Relaxed structures from a DFT study of HCOOH adsorbed on Ir(111) precovered with 1.9 (Cp) per nm²

They can include metastable forms and reference structures, such as a clean host or a free molecule. Learned potentials proposed many of the starting structures, and made any amorphous part.

A slab (C16H17Ir150O2), relaxed in rev-vdW-DF2 with the first 100 atoms held:
185
Lattice="13.643 0 0 -6.8215 11.8152 0 0 0 30" pbc="T T F"
Ir 1.364 0.788 6
Ir 4.093 0.788 6
Ir 6.821 0.788 6
Ir 9.55 0.788 6
Ir 12.279 0.788 6
Ir 0 3.151 6
Ir 2.729 3.151 6
Ir 5.457 3.151 6
Ir 8.186 3.151 6
Ir 10.914 3.151 6
Ir -1.364 5.514 6
Ir 1.364 5.514 6
Ir 4.093 5.514 6
Ir 6.822 5.514 6
Ir 9.55 5.514 6
Ir -2.729 7.877 6
Ir 0 7.877 6
Ir 2.729 7.877 6
Ir 5.457 7.877 6
Ir 8.186 7.877 6
Ir -4.093 10.24 6
Ir -1.364 10.24 6
Ir 1.364 10.24 6
Ir 4.093 10.24 6
Ir 6.822 10.24 6
Ir 0 0 8.228
Ir 2.729 0 8.228
Ir 5.457 0 8.228
Ir 8.186 0 8.228
Ir 10.914 0 8.228
Ir -1.364 2.363 8.228
Ir 1.364 2.363 8.228
Ir 4.093 2.363 8.228
Ir 6.822 2.363 8.228
Ir 9.55 2.363 8.228
Ir -2.729 4.726 8.228
Ir 0 4.726 8.228
Ir 2.729 4.726 8.228
Ir 5.457 4.726 8.228
Ir 8.186 4.726 8.228
Ir -4.093 7.089 8.228
Ir -1.364 7.089 8.228
Ir 1.364 7.089 8.228
Ir 4.093 7.089 8.228
Ir 6.821 7.089 8.228
Ir -5.457 9.452 8.228
Ir -2.729 9.452 8.228
Ir 0 9.452 8.228
Ir 2.729 9.452 8.228
Ir 5.457 9.452 8.228
Ir 0 1.575 10.456
Ir 2.729 1.575 10.456
Ir 5.457 1.575 10.456
Ir 8.186 1.575 10.456
Ir 10.914 1.575 10.456
Ir -1.364 3.938 10.456
Ir 1.364 3.938 10.456
Ir 4.093 3.938 10.456
Ir 6.822 3.938 10.456
Ir 9.55 3.938 10.456
Ir -2.729 6.301 10.456
Ir 0 6.301 10.456
Ir 2.729 6.301 10.456
Ir 5.457 6.301 10.456
Ir 8.186 6.301 10.456
Ir -4.093 8.665 10.456
Ir -1.364 8.665 10.456
Ir 1.364 8.665 10.456
Ir 4.093 8.665 10.456
Ir 6.821 8.665 10.456
Ir -5.457 11.027 10.456
Ir -2.729 11.027 10.456
Ir 0 11.027 10.456
Ir 2.729 11.027 10.456
Ir 5.457 11.027 10.456
Ir 1.364 0.788 12.684
Ir 4.093 0.788 12.684
Ir 6.821 0.788 12.684
Ir 9.55 0.788 12.684
Ir 12.279 0.788 12.684
Ir 0 3.151 12.684
Ir 2.729 3.151 12.684
Ir 5.457 3.151 12.684
Ir 8.186 3.151 12.684
Ir 10.914 3.151 12.684
Ir -1.364 5.514 12.684
Ir 1.364 5.514 12.684
Ir 4.093 5.514 12.684
Ir 6.822 5.514 12.684
Ir 9.55 5.514 12.684
Ir -2.729 7.877 12.684
Ir 0 7.877 12.684
Ir 2.729 7.877 12.684
Ir 5.457 7.877 12.684
Ir 8.186 7.877 12.684
Ir -4.093 10.24 12.684
Ir -1.364 10.24 12.684
Ir 1.364 10.24 12.684
Ir 4.093 10.24 12.684
Ir 6.822 10.24 12.684
Ir 2.746 0.003 14.933
Ir 8.184 0.012 14.909
Ir 10.915 0.013 14.9
Ir 1.374 2.359 14.918
Ir 4.089 2.359 14.908
Ir 6.835 2.351 14.913
Ir 9.55 2.36 14.911
Ir 12.263 2.353 14.907
Ir -0.004 4.727 14.883
Ir 2.731 4.743 14.906
Ir 5.459 4.735 14.898
Ir 8.191 4.723 14.899
Ir 10.908 4.721 14.903
Ir -4.089 7.094 14.9
Ir -1.36 7.109 14.915
Ir 1.376 7.082 14.9
Ir 4.09 7.093 14.912
Ir 6.817 7.087 14.901
Ir -5.451 9.448 14.9
Ir -0.011 9.446 14.908
Ir 2.74 9.448 14.908
Ir 5.439 9.447 14.917
Ir -2.726 9.452 14.908
Ir -6.82 11.811 14.889
Ir -1.374 11.807 14.9
Ir 4.098 3.921 17.048
Ir 1.355 8.671 17.038
Ir 0.012 11.033 17.044
Ir 2.727 11.014 17.04
Ir -0.004 1.565 17.076
Ir 5.452 1.588 17.063
Ir -1.337 3.954 17.053
Ir 1.342 3.951 17.075
Ir 6.798 3.95 17.052
Ir 9.548 3.968 17.146
Ir -2.725 6.274 17.059
Ir -0.002 6.278 17.063
Ir 5.487 6.287 17.148
Ir 8.185 6.298 17.07
Ir -4.119 8.639 17.14
Ir 6.844 8.679 17.055
Ir -5.495 11.038 17.055
Ir 5.478 11.043 17.07
Ir 2.721 1.595 17.157
Ir 8.157 1.573 17.275
Ir 10.941 1.575 17.277
Ir 2.711 6.278 17.272
Ir -1.345 8.639 17.275
Ir 4.102 8.695 17.275
Ir -2.731 11.035 17.25
H 0.855 2.825 19.074
C 9.543 3.38 19.195
C 4.972 6.592 19.191
C -3.598 8.902 19.186
C 8.807 1.1 19.314
C 10.297 1.105 19.317
C 8.36 2.467 19.272
C 10.732 2.476 19.277
C 3.595 6.013 19.27
C 2.622 7.072 19.314
C 4.769 8.073 19.269
C -2.206 8.358 19.272
C 3.36 8.367 19.312
C -1.267 9.447 19.314
C -3.435 10.383 19.255
C -2.04 10.722 19.307
O 2.91 1.598 19.415
H -4.229 11.025 19.632
H 7.403 2.805 19.672
H 11.684 2.82 19.681
H 3.419 5.014 19.673
H -2.003 7.366 19.678
H 5.538 8.733 19.674
H -1.652 11.642 19.747
H 8.237 0.281 19.756
H 10.876 0.292 19.757
H 9.539 4.272 19.834
H 5.745 6.152 19.833
H 1.63 6.974 19.755
H -4.365 8.443 19.823
H 2.934 9.268 19.756
H -0.271 9.383 19.755
O 1.046 2.733 20.088
C 2.161 2.079 20.274
H 2.42 1.973 21.343

A slab (C16H17Ir150O2), relaxed in rev-vdW-DF2 with the first 100 atoms held:
185
Lattice="13.643 0 0 -6.8215 11.8152 0 0 0 30" pbc="T T F"
Ir 1.364 0.788 6
Ir 4.093 0.788 6
Ir 6.821 0.788 6
Ir 9.55 0.788 6
Ir 12.279 0.788 6
Ir 0 3.151 6
Ir 2.729 3.151 6
Ir 5.457 3.151 6
Ir 8.186 3.151 6
Ir 10.914 3.151 6
Ir -1.364 5.514 6
Ir 1.364 5.514 6
Ir 4.093 5.514 6
Ir 6.822 5.514 6
Ir 9.55 5.514 6
Ir -2.729 7.877 6
Ir 0 7.877 6
Ir 2.729 7.877 6
Ir 5.457 7.877 6
Ir 8.186 7.877 6
Ir -4.093 10.24 6
Ir -1.364 10.24 6
Ir 1.364 10.24 6
Ir 4.093 10.24 6
Ir 6.822 10.24 6
Ir 0 0 8.228
Ir 2.729 0 8.228
Ir 5.457 0 8.228
Ir 8.186 0 8.228
Ir 10.914 0 8.228
Ir -1.364 2.363 8.228
Ir 1.364 2.363 8.228
Ir 4.093 2.363 8.228
Ir 6.822 2.363 8.228
Ir 9.55 2.363 8.228
Ir -2.729 4.726 8.228
Ir 0 4.726 8.228
Ir 2.729 4.726 8.228
Ir 5.457 4.726 8.228
Ir 8.186 4.726 8.228
Ir -4.093 7.089 8.228
Ir -1.364 7.089 8.228
Ir 1.364 7.089 8.228
Ir 4.093 7.089 8.228
Ir 6.821 7.089 8.228
Ir -5.457 9.452 8.228
Ir -2.729 9.452 8.228
Ir 0 9.452 8.228
Ir 2.729 9.452 8.228
Ir 5.457 9.452 8.228
Ir 0 1.575 10.456
Ir 2.729 1.575 10.456
Ir 5.457 1.575 10.456
Ir 8.186 1.575 10.456
Ir 10.914 1.575 10.456
Ir -1.364 3.938 10.456
Ir 1.364 3.938 10.456
Ir 4.093 3.938 10.456
Ir 6.822 3.938 10.456
Ir 9.55 3.938 10.456
Ir -2.729 6.301 10.456
Ir 0 6.301 10.456
Ir 2.729 6.301 10.456
Ir 5.457 6.301 10.456
Ir 8.186 6.301 10.456
Ir -4.093 8.665 10.456
Ir -1.364 8.665 10.456
Ir 1.364 8.665 10.456
Ir 4.093 8.665 10.456
Ir 6.821 8.665 10.456
Ir -5.457 11.027 10.456
Ir -2.729 11.027 10.456
Ir 0 11.027 10.456
Ir 2.729 11.027 10.456
Ir 5.457 11.027 10.456
Ir 1.364 0.788 12.684
Ir 4.093 0.788 12.684
Ir 6.821 0.788 12.684
Ir 9.55 0.788 12.684
Ir 12.279 0.788 12.684
Ir 0 3.151 12.684
Ir 2.729 3.151 12.684
Ir 5.457 3.151 12.684
Ir 8.186 3.151 12.684
Ir 10.914 3.151 12.684
Ir -1.364 5.514 12.684
Ir 1.364 5.514 12.684
Ir 4.093 5.514 12.684
Ir 6.822 5.514 12.684
Ir 9.55 5.514 12.684
Ir -2.729 7.877 12.684
Ir 0 7.877 12.684
Ir 2.729 7.877 12.684
Ir 5.457 7.877 12.684
Ir 8.186 7.877 12.684
Ir -4.093 10.24 12.684
Ir -1.364 10.24 12.684
Ir 1.364 10.24 12.684
Ir 4.093 10.24 12.684
Ir 6.822 10.24 12.684
Ir 2.729 0.004 14.913
Ir 8.182 0.001 14.927
Ir 10.919 0.006 14.928
Ir 1.37 2.356 14.917
Ir 4.089 2.353 14.907
Ir 6.838 2.354 14.892
Ir 9.554 2.362 14.914
Ir 12.258 2.35 14.903
Ir -0.01 4.727 14.891
Ir 2.733 4.731 14.883
Ir 5.462 4.731 14.895
Ir 8.203 4.72 14.913
Ir 10.904 4.713 14.905
Ir -4.091 7.086 14.88
Ir -1.365 7.105 14.912
Ir 1.368 7.106 14.899
Ir 4.092 7.116 14.908
Ir 6.817 7.107 14.907
Ir -2.714 9.445 14.9
Ir 2.728 9.445 14.931
Ir 8.173 9.441 14.908
Ir -0.001 9.456 14.913
Ir 5.454 9.452 14.915
Ir -1.34 11.804 14.906
Ir 6.81 11.808 14.897
Ir -1.332 3.955 17.046
Ir 6.784 3.953 17.05
Ir 5.451 6.262 17.046
Ir -5.43 11.035 17.049
Ir -2.748 11.037 17.035
Ir 2.729 11.026 17.032
Ir 0.008 1.574 17.066
Ir 5.458 1.596 17.056
Ir 8.162 1.593 17.144
Ir 1.365 3.959 17.077
Ir 4.094 3.951 17.073
Ir -2.747 6.311 17.068
Ir 0.006 6.261 17.053
Ir 2.714 6.274 17.069
Ir 8.202 6.312 17.063
Ir -4.096 8.645 17.061
Ir 1.358 8.636 17.143
Ir 5.48 11.042 17.14
Ir 2.729 1.581 17.16
Ir 10.933 1.579 17.279
Ir 9.535 3.983 17.275
Ir -1.4 8.633 17.274
Ir 4.082 8.646 17.27
Ir 6.863 8.65 17.279
Ir -0.015 11.045 17.274
H 0.951 2.747 19.071
C 8.666 1.898 19.193
C 0.834 8.932 19.193
C 5.49 10.451 19.191
C 10.048 1.327 19.271
C 11.014 2.393 19.315
C 8.862 3.378 19.275
C 10.267 3.681 19.317
C 4.742 8.17 19.307
C 6.231 8.17 19.313
C -0.545 8.358 19.273
C -1.514 9.42 19.31
C 4.303 9.54 19.265
C 6.673 9.538 19.275
C 0.632 10.414 19.269
C -0.776 10.714 19.306
O 2.947 1.43 19.38
H 10.236 0.341 19.697
H 8.085 4.035 19.67
H 10.691 4.589 19.747
H 6.802 7.349 19.747
H -0.721 7.357 19.67
H 4.169 7.352 19.747
H -2.511 9.33 19.741
H 3.355 9.87 19.689
H 7.63 9.879 19.674
H 1.388 11.072 19.699
H -1.206 11.617 19.742
H 7.895 1.467 19.846
H 12.004 2.307 19.764
H 1.593 8.482 19.847
H 5.501 11.333 19.846
O 1.109 2.587 20.081
C 2.2 1.889 20.252
H 2.434 1.714 21.316

A slab (C16H17Ir150O2), relaxed in rev-vdW-DF2 with the first 100 atoms held:
185
Lattice="13.643 0 0 -6.8215 11.8152 0 0 0 30" pbc="T T F"
Ir 1.364 0.788 6
Ir 4.093 0.788 6
Ir 6.821 0.788 6
Ir 9.55 0.788 6
Ir 12.279 0.788 6
Ir 0 3.151 6
Ir 2.729 3.151 6
Ir 5.457 3.151 6
Ir 8.186 3.151 6
Ir 10.914 3.151 6
Ir -1.364 5.514 6
Ir 1.364 5.514 6
Ir 4.093 5.514 6
Ir 6.822 5.514 6
Ir 9.55 5.514 6
Ir -2.729 7.877 6
Ir 0 7.877 6
Ir 2.729 7.877 6
Ir 5.457 7.877 6
Ir 8.186 7.877 6
Ir -4.093 10.24 6
Ir -1.364 10.24 6
Ir 1.364 10.24 6
Ir 4.093 10.24 6
Ir 6.822 10.24 6
Ir 0 0 8.228
Ir 2.729 0 8.228
Ir 5.457 0 8.228
Ir 8.186 0 8.228
Ir 10.914 0 8.228
Ir -1.364 2.363 8.228
Ir 1.364 2.363 8.228
Ir 4.093 2.363 8.228
Ir 6.822 2.363 8.228
Ir 9.55 2.363 8.228
Ir -2.729 4.726 8.228
Ir 0 4.726 8.228
Ir 2.729 4.726 8.228
Ir 5.457 4.726 8.228
Ir 8.186 4.726 8.228
Ir -4.093 7.089 8.228
Ir -1.364 7.089 8.228
Ir 1.364 7.089 8.228
Ir 4.093 7.089 8.228
Ir 6.821 7.089 8.228
Ir -5.457 9.452 8.228
Ir -2.729 9.452 8.228
Ir 0 9.452 8.228
Ir 2.729 9.452 8.228
Ir 5.457 9.452 8.228
Ir 0 1.575 10.456
Ir 2.729 1.575 10.456
Ir 5.457 1.575 10.456
Ir 8.186 1.575 10.456
Ir 10.914 1.575 10.456
Ir -1.364 3.938 10.456
Ir 1.364 3.938 10.456
Ir 4.093 3.938 10.456
Ir 6.822 3.938 10.456
Ir 9.55 3.938 10.456
Ir -2.729 6.301 10.456
Ir 0 6.301 10.456
Ir 2.729 6.301 10.456
Ir 5.457 6.301 10.456
Ir 8.186 6.301 10.456
Ir -4.093 8.665 10.456
Ir -1.364 8.665 10.456
Ir 1.364 8.665 10.456
Ir 4.093 8.665 10.456
Ir 6.821 8.665 10.456
Ir -5.457 11.027 10.456
Ir -2.729 11.027 10.456
Ir 0 11.027 10.456
Ir 2.729 11.027 10.456
Ir 5.457 11.027 10.456
Ir 1.364 0.788 12.684
Ir 4.093 0.788 12.684
Ir 6.821 0.788 12.684
Ir 9.55 0.788 12.684
Ir 12.279 0.788 12.684
Ir 0 3.151 12.684
Ir 2.729 3.151 12.684
Ir 5.457 3.151 12.684
Ir 8.186 3.151 12.684
Ir 10.914 3.151 12.684
Ir -1.364 5.514 12.684
Ir 1.364 5.514 12.684
Ir 4.093 5.514 12.684
Ir 6.822 5.514 12.684
Ir 9.55 5.514 12.684
Ir -2.729 7.877 12.684
Ir 0 7.877 12.684
Ir 2.729 7.877 12.684
Ir 5.457 7.877 12.684
Ir 8.186 7.877 12.684
Ir -4.093 10.24 12.684
Ir -1.364 10.24 12.684
Ir 1.364 10.24 12.684
Ir 4.093 10.24 12.684
Ir 6.822 10.24 12.684
Ir 8.185 0.012 14.908
Ir 10.912 0.013 14.902
Ir 1.375 2.357 14.918
Ir 4.087 2.357 14.913
Ir 6.834 2.35 14.913
Ir 9.548 2.357 14.91
Ir 12.263 2.352 14.904
Ir -0.003 4.727 14.884
Ir 2.736 4.739 14.899
Ir 5.459 4.741 14.906
Ir 8.189 4.723 14.899
Ir 10.907 4.721 14.903
Ir -4.09 7.103 14.908
Ir -1.367 7.106 14.907
Ir 1.375 7.077 14.907
Ir 4.094 7.083 14.912
Ir 6.812 7.076 14.914
Ir -5.447 9.437 14.912
Ir -2.728 9.445 14.907
Ir -0.009 9.44 14.913
Ir 2.733 9.45 14.903
Ir 5.45 9.446 14.902
Ir -4.085 11.813 14.922
Ir -1.363 11.806 14.894
Ir 6.822 11.81 14.886
Ir 4.095 3.914 17.042
Ir 1.355 8.672 17.049
Ir 2.73 11.001 17.044
Ir -0.003 1.559 17.071
Ir 5.454 1.574 17.065
Ir 1.34 3.948 17.069
Ir 6.807 3.944 17.05
Ir -1.338 3.957 17.051
Ir 9.55 3.964 17.147
Ir -2.725 6.272 17.052
Ir 0.001 6.277 17.064
Ir 8.184 6.287 17.067
Ir 6.833 8.677 17.055
Ir -5.501 11.035 17.053
Ir -2.714 11.04 17.13
Ir 0.012 11.031 17.053
Ir 5.472 11.032 17.068
Ir 2.721 1.585 17.161
Ir 4.094 8.697 17.152
Ir 8.157 1.571 17.276
Ir 10.943 1.572 17.274
Ir 2.7 6.292 17.272
Ir 5.484 6.296 17.279
Ir -4.119 8.659 17.269
Ir -1.34 8.652 17.274
H 0.815 2.75 19.053
C 9.549 3.376 19.195
C 4.094 8.101 19.196
C -2.705 10.469 19.185
C 8.813 1.095 19.313
C 10.303 1.101 19.313
C 8.366 2.461 19.274
C 10.737 2.471 19.274
C 3.341 5.825 19.314
C 4.832 5.819 19.316
C 2.906 7.194 19.273
C 5.277 7.187 19.276
C -3.483 8.203 19.311
C -1.992 8.182 19.312
C -1.534 9.545 19.273
C -3.902 9.579 19.267
O 2.872 1.526 19.395
H 7.409 2.796 19.677
H 11.691 2.815 19.678
H -1.432 7.354 19.748
H 1.951 7.537 19.674
H 6.231 7.525 19.682
H -4.856 9.936 19.66
H -0.574 9.873 19.677
H 8.244 0.274 19.752
H 10.881 0.286 19.75
H 9.546 4.264 19.839
H 2.762 5.014 19.756
H 5.399 4.999 19.756
H -4.065 7.395 19.756
H 4.096 8.988 19.842
H -2.695 11.376 19.8
O 0.994 2.638 20.07
C 2.104 1.974 20.254
H 2.342 1.828 21.323

A slab (C16H17Ir150O2), relaxed in rev-vdW-DF2 with the first 100 atoms held:
185
Lattice="13.643 0 0 -6.8215 11.8152 0 0 0 30" pbc="T T F"
Ir 1.364 0.788 6
Ir 4.093 0.788 6
Ir 6.821 0.788 6
Ir 9.55 0.788 6
Ir 12.279 0.788 6
Ir 0 3.151 6
Ir 2.729 3.151 6
Ir 5.457 3.151 6
Ir 8.186 3.151 6
Ir 10.914 3.151 6
Ir -1.364 5.514 6
Ir 1.364 5.514 6
Ir 4.093 5.514 6
Ir 6.822 5.514 6
Ir 9.55 5.514 6
Ir -2.729 7.877 6
Ir 0 7.877 6
Ir 2.729 7.877 6
Ir 5.457 7.877 6
Ir 8.186 7.877 6
Ir -4.093 10.24 6
Ir -1.364 10.24 6
Ir 1.364 10.24 6
Ir 4.093 10.24 6
Ir 6.822 10.24 6
Ir 0 0 8.228
Ir 2.729 0 8.228
Ir 5.457 0 8.228
Ir 8.186 0 8.228
Ir 10.914 0 8.228
Ir -1.364 2.363 8.228
Ir 1.364 2.363 8.228
Ir 4.093 2.363 8.228
Ir 6.822 2.363 8.228
Ir 9.55 2.363 8.228
Ir -2.729 4.726 8.228
Ir 0 4.726 8.228
Ir 2.729 4.726 8.228
Ir 5.457 4.726 8.228
Ir 8.186 4.726 8.228
Ir -4.093 7.089 8.228
Ir -1.364 7.089 8.228
Ir 1.364 7.089 8.228
Ir 4.093 7.089 8.228
Ir 6.821 7.089 8.228
Ir -5.457 9.452 8.228
Ir -2.729 9.452 8.228
Ir 0 9.452 8.228
Ir 2.729 9.452 8.228
Ir 5.457 9.452 8.228
Ir 0 1.575 10.456
Ir 2.729 1.575 10.456
Ir 5.457 1.575 10.456
Ir 8.186 1.575 10.456
Ir 10.914 1.575 10.456
Ir -1.364 3.938 10.456
Ir 1.364 3.938 10.456
Ir 4.093 3.938 10.456
Ir 6.822 3.938 10.456
Ir 9.55 3.938 10.456
Ir -2.729 6.301 10.456
Ir 0 6.301 10.456
Ir 2.729 6.301 10.456
Ir 5.457 6.301 10.456
Ir 8.186 6.301 10.456
Ir -4.093 8.665 10.456
Ir -1.364 8.665 10.456
Ir 1.364 8.665 10.456
Ir 4.093 8.665 10.456
Ir 6.821 8.665 10.456
Ir -5.457 11.027 10.456
Ir -2.729 11.027 10.456
Ir 0 11.027 10.456
Ir 2.729 11.027 10.456
Ir 5.457 11.027 10.456
Ir 1.364 0.788 12.684
Ir 4.093 0.788 12.684
Ir 6.821 0.788 12.684
Ir 9.55 0.788 12.684
Ir 12.279 0.788 12.684
Ir 0 3.151 12.684
Ir 2.729 3.151 12.684
Ir 5.457 3.151 12.684
Ir 8.186 3.151 12.684
Ir 10.914 3.151 12.684
Ir -1.364 5.514 12.684
Ir 1.364 5.514 12.684
Ir 4.093 5.514 12.684
Ir 6.822 5.514 12.684
Ir 9.55 5.514 12.684
Ir -2.729 7.877 12.684
Ir 0 7.877 12.684
Ir 2.729 7.877 12.684
Ir 5.457 7.877 12.684
Ir 8.186 7.877 12.684
Ir -4.093 10.24 12.684
Ir -1.364 10.24 12.684
Ir 1.364 10.24 12.684
Ir 4.093 10.24 12.684
Ir 6.822 10.24 12.684
Ir 5.456 0.011 14.911
Ir 8.184 0.012 14.899
Ir 4.106 2.349 14.916
Ir 9.533 2.35 14.912
Ir -1.364 2.363 14.892
Ir 1.367 2.363 14.893
Ir 6.821 2.36 14.913
Ir -2.73 4.727 14.892
Ir 0 4.745 14.912
Ir 2.729 4.734 14.904
Ir 5.462 4.722 14.902
Ir 8.18 4.722 14.905
Ir -4.088 7.107 14.917
Ir -1.353 7.083 14.901
Ir 1.362 7.092 14.913
Ir 4.089 7.088 14.904
Ir 6.825 7.094 14.902
Ir -2.74 9.445 14.91
Ir 0.012 9.447 14.911
Ir 2.713 9.447 14.916
Ir 5.463 9.448 14.905
Ir -5.453 9.451 14.912
Ir -6.802 11.806 14.912
Ir -4.099 11.807 14.899
Ir 4.092 11.812 14.894
Ir -1.376 8.67 17.041
Ir -2.718 11.033 17.045
Ir -0.001 11.014 17.042
Ir -0.005 1.592 17.078
Ir 2.707 1.591 17.07
Ir 10.929 1.576 17.076
Ir -1.378 3.924 17.081
Ir 1.359 3.903 17.055
Ir 4.069 3.949 17.054
Ir 6.822 3.969 17.146
Ir 9.584 3.95 17.057
Ir -2.73 6.277 17.066
Ir 2.756 6.283 17.145
Ir 5.457 6.3 17.071
Ir 8.191 6.275 17.061
Ir 4.114 8.679 17.057
Ir 6.793 8.65 17.146
Ir 2.752 11.041 17.073
Ir 5.431 11.049 17.058
Ir 5.427 1.574 17.272
Ir 8.213 1.575 17.276
Ir -0.018 6.278 17.27
Ir -4.078 8.639 17.273
Ir 1.375 8.692 17.27
Ir -5.469 11.054 17.266
C 6.82 3.382 19.195
C 2.246 6.571 19.191
C 7.3 8.947 19.196
C 6.066 1.108 19.314
C 7.556 1.103 19.318
C 5.63 2.478 19.27
C 8.002 2.469 19.279
C 0.864 6.005 19.272
C -0.094 7.076 19.315
C 2.063 8.052 19.271
C 0.659 8.363 19.314
C 8.677 8.37 19.275
C -3.996 9.431 19.314
C 7.503 10.426 19.272
C -4.735 10.724 19.312
H 3.99 11.727 19.434
H 4.675 2.823 19.668
H 8.96 2.801 19.683
H 0.675 5.008 19.671
H 8.856 7.37 19.674
H 2.848 8.697 19.67
H 6.734 11.086 19.674
H 5.491 0.294 19.758
H 8.129 0.291 19.764
H 6.82 4.275 19.832
H 3.02 6.124 19.826
H -1.088 6.989 19.756
H 6.517 8.516 19.829
H -3.003 9.34 19.759
H 0.245 9.267 19.761
H -4.315 11.63 19.75
O 10.707 0.18 20.397
O 4.474 9.847 20.872
C 4.157 10.967 21.208
H 4.049 11.289 22.264
